r2SCAN gives RbEuZrF₇ (space group Cmcm, no. 63) a magnetic moment of 0.70 μB per atom. r²SCAN+rVV10 predicts that LiTlScCl₅ (space group C2/c, no. 15) has a field gradient Vzz (Sc) of 1.47 ×10²¹ V/m², a field gradient's asymmetry (Sc) of 0.34, a quadrupole coupling size (Sc) of 7.80 MHz and a highest NQR line (Sc) of 1.65 MHz. r2SCAN gives CaTi₂Rh₃ (space group P4/mmm, no. 123) a colour CIELAB (L*) of 73, a colour CIELAB (a*) of 2, a colour CIELAB (b*) of -3 and a colour CIELAB (C*) of 4. r2SCAN gives Co₅Si (space group P4/mmm, no. 123) a nearest neighbours (Co–Si) of 2.33 Å and a nearest neighbours (Co–Co) of 2.45 Å. r2SCAN predicts that Fe₆RhIr (space group P4/mmm, no. 123) has a site moments (Rh) of 1.04 μB and a site moments (Ir) of 0.86 μB. r²SCAN+rVV10 predicts that C₉H₂₄Ga₂N₂ (space group P2/c, no. 13) has an energy above hull of 160 meV/atom, a cohesive energy of 3.94 eV/atom and a density of 1.60 g/cm³. r2SCAN gives Y₂Sc₄Ge₃O₂ (space group I4/mmm, no. 139) an interband ε2 (0.5 eV) of 32, an interband ε2 (0.75 eV) of 14, an interband ε2 (1 eV) of 12, an interband ε2 (1.25 eV) of 13, an interband ε2 (1.5 eV) of 13 and an interband ε2 (2 eV) of 13. r2SCAN gives Sc₂RuZn₃ (space group R3̄m, no. 166) a resistivity times mean free path along worst axis of 16.0 ×10⁻¹⁶ Ω m². r2SCAN gives TlIn2AlF6 (space group P-1) a mean Bader basin volume (Tl) of 30.1 Å³, a mean Bader basin volume (In) of 26.2 Å³, a mean Bader basin volume (Al) of 3.0 Å³ and a mean Bader basin volume (F) of 13.9 Å³. r²SCAN+U predicts that MgFeCrO₄ (space group P4₁22, no. 91) has a bulk modulus of 180 GPa. r2SCAN predicts that SrAu4Si2 (space group Cmmm) has a states at Fermi level with spin-orbit coupling of 0.37 per eV per atom. r2SCAN gives Ta2Co3P (space group P63/mmc) a wavelength (dip in reflectance) of 510 nm and a reflectance (dip in reflectance) of 49 %.